Computed values

formula & symmetry & case & theory & remark & density of states within about 0.4 eV of the Fermi energy [states/eV per atom] \\
\hline
Y4CSeS2 & P2/m & P substituting for Se, 16.7% P & DFT-HSE06 & - & 0.235 \\
Au$_7$Ag$_2$ & P$\bar{3}$1m & - & N12 & doubtful & 0.325 \\
BaLaBi & I4/mmm & La$_{\mathrm{i}}$ (q = 0) defect, 30-atom supercell & vdW-DF & - & 1.034 \\
PbSO & P2$_1$3 & - & WC & doubtful: the average over energy may be far from the value at the Fermi level itself, and can even change the other way & 0.598 \\
Pt$_4$Pd$_3$Al & C2/m & Zn$_{\mathrm{Al}}$ defect, 1 in every 4 substituted & DFT-HSE06 & - & 0.728 \\
IrSnSe$_4$ & C2/m & S$_{\mathrm{Se}}$ defect (next to 1 Ir and 2 Sn), 1 in every 24 substituted & r²SCAN+D3(BJ) & - & 0.577 \\
LaCu2Al3 & P6/mmm & Ag substituting for Cu, 1 in 18 & DFT-PBEsol & - & 0.327 \\
Cu$_6$InSi & Pmm2 & Cu$_{\mathrm{Si}}$ (q = 0) defect, 32-atom supercell & DFT-PBEsol & - & 0.300 \\
HfNb$_2$C$_3$ & P$\bar{3}$m1 & - & HISS+SOC & - & 0.224 \\
Hf5ZrTi2N4 & P1 & - & vdW-DF3-opt1 & - & 0.481 \\
ordered PtSe$_{1.5}$Te$_{0.5}$ & Pm & - & HSE06+D3(BJ) & - & 0.212 \\
A15 Nb$_3$Te & - & B$_{\mathrm{Te}}$ defect, 1 in every 8 substituted & mBEEF & - & 0.485 \\